Calculated properties

We ran GFN1-xTB (tight binding) on orthorhombic Si4CGe3 (space group Amm2) (under an applied pressure of 12 GPa) and found that its atomic volume is 18.1 Å³ per atom.